| Compound | Symmetry | System | Functional | Remark | Result |
|---|---|---|---|---|---|
| orthorhombic SrPb2F6 (001) surface | Immm | d_slab = 6.2 Å | r2SCAN meta-GGA | - | surface formation energy 0.34 J m-2 |
| Ca2MoN3 | P-1 | (001) surface, 11.8 Å film | vdW-DF-C09 | - | electron affinity 2.78 eV |
| rhombohedral SiSbSe3 | R-3 | - | rVV10 | - | volume per atom 27.2 Å3/atom |
| tetragonal CaRuCoSi2 (100) surface | I-4m2 | d_slab = 8.0 Å | WC | - | work function φ 3.95 eV |
| MgMn2O8 | - | W substituting for Mn in a sheet, 1 in 6 | r2SCAN meta-GGA | - | substitution energy -2.17 eV |
| trigonal MoCrC | P3m1 | neutral Cr on the Mo site, 27-site supercell | MGGAC | - | DOS within ~0.4 eV of E_F 0.740 states/eV per atom |
| RhAl8 | I4/mmm | - | OFR2 | - | DOS within ~0.2 eV of E_F 0.477 states/eV per atom |
| InCdTiCl6 | P312 | - | DFT (PBEsol) | - | G_Hill 6.96 GPa; isotropic Young's modulus in the Voigt–Reuss–Hill (VRH) scheme 18.61 GPa; elastic tensor component C11 41.57 GPa; elastic tensor component C12 24.34 GPa; elastic tensor component C13 13.68 GPa; elastic tensor component C33 15.85 GPa |
| trigonal CsInVCl6 (11-20) surface | P312 | d_slab = 13.0 Å | HISS | not the ground state | electron affinity 3.36 eV |
| orthorhombic SrAuP (010) surface | Cmc21 | d_slab = 11.5 Å | HSE06 hybrid DFT | - | calculated E_gap 0.59 eV |
| monoclinic Ag2HgGeS3Se | Cm | - | HSE06 hybrid DFT | - | E_form -0.31 eV atom⁻¹ |
| rhombohedral Ba4Pd4Li3AgZn4 | R3m | - | r2SCAN meta-GGA | - | E_form -0.42 eV atom⁻¹ |
| Nb6WAl | Pm-3 | neutral W vacancy, 32-atom cell | HSEsol | - | DOS within ~0.4 eV of E_F 0.733 states/eV per atom |
| La2Pd2Sn | - | (100)-oriented film, slab thickness of about 12 Å, indexed in the ordered cell, La atoms nearest the surface replaced with Lu | HSE06 hybrid DFT | - | calculated E_gap 0.00 eV |
| tetragonal MgCo2B2 | I4/mmm | In atom occupying a Mg lattice site, 1 of 5 replaced | r2SCAN meta-GGA | - | a 3.454 Å; unit-cell parameter c 8.145 Å; average bond length at the dopant site (16 nearest neighbors) 2.663 Å; change in average atomic volume 1.093 % |
| tetragonal HfGeSe | P4/nmm | Br atom occupying a Se lattice site, 1 of 16 replaced | r2SCAN meta-GGA | - | a 3.710 Å; unit-cell parameter c 8.244 Å; average bond length at the dopant site (5 nearest neighbors) 2.907 Å; change in average atomic volume 0.402 % |
| tetragonal Ca8Y (001) surface | I4/mmm | d_slab = 8.2 Å | HSE06 hybrid DFT | - | DOS within ~0.2 eV of E_F 0.916 states/eV per atom |
| monoclinic Ag2HgSnS3Te | Cm | - | HSE06 hybrid DFT | - | a 8.500 Å; unit-cell parameter b 8.254 Å; unit-cell parameter c 7.421 Å; mass per unit volume 5.854 g/cm³; avg. NN distance r_NN 2.521 Å; ∠(a, c) of the conventional cell 124.2 ° |
| monoclinic Pb3S2Br2 | C2/m | - | DFT-LDA | - | directionally averaged hole effective mass (harmonic mean) 0.356 mₑ |
| orthorhombic ordered NbAs0.375P0.625 | Cmm2 | neutral vacant Nb site (site 3 of 5), 32-atom cell, μ_i = μ_i(pure element) | PET-MAD-S 1.6 (machine-learned potential) | - | energy of formation 3.56 eV |
| CsHgBiF6 | P312 | - | r2SCAN+D4 | - | calculated E_gap 3.88 eV |
| Zn2HgIn3P3S3 | Cm | - | HSE06 hybrid DFT | - | mean interatomic distance between mercury and its 4 nearest neighbouring atoms 2.621 Å; mean interatomic distance between zinc and its 4 nearest neighbouring atoms 2.417 Å |
| L12 Pt3Sn | - | Mo atom occupying a Sn lattice site, 1 of 8 replaced | HSEsol | - | DOS within ~0.4 eV of E_F 0.275 states/eV per atom; spin polarisation near the Fermi level 12.22 %; total spin moment per cell 2.085 μB; maximum local spin moment 1.487 μB |
| tetragonal BeZn4S5 (100) surface | I-4m2 | d_slab = 5.6 Å | sX-LDA | - | electron affinity 3.94 eV |